At the r2SCAN+rVV10 level, Be2 Cu1 Ga1 Te4(102) (space group I4̄2m) shows a specific surface energy of 0.54 J/m2.
According to r2SCAN, Co7 In14 Zr9(111) (space group Fm3̄m) has a specific surface energy of 1.11 J/m2.
According to r2SCAN, Ba8 O24 Sb4 Zr3(100) (space group I4/mmm) has a specific surface energy of 1.20 J/m2.
According to r2SCAN, the (10-11) surface of LaHg2 (space group P6/mmm) has a specific surface energy of 0.72 J/m2.
According to r2SCAN+rVV10, the (103) surface of NaIn2Ga (space group Pnma) has a specific surface energy of 0.61 J/m2.
At the r2SCAN+rVV10 level, beta-vanadium oxysulfate(100) (space group Pnma) shows a specific surface energy of 0.71 J/m2.
According to r2SCAN, B2 Ru3 Y1(112̄1) (space group P6/mmm) has a specific surface energy of 2.26 J/m2.
According to r2SCAN, Cu1 Ge1 Li1(101̄2) (space group P6̄m2) has a specific surface energy of 0.70 J/m2.